Co6Al5CdSi3 [P31m], pair in the middle configuration by OFR2 -> DOS within ~0.4 eV of E_F 0.627 states/eV per atom
CaMgPH [P4/nmm] by AM05 -> calculated VBM–CBM gap 1.1 eV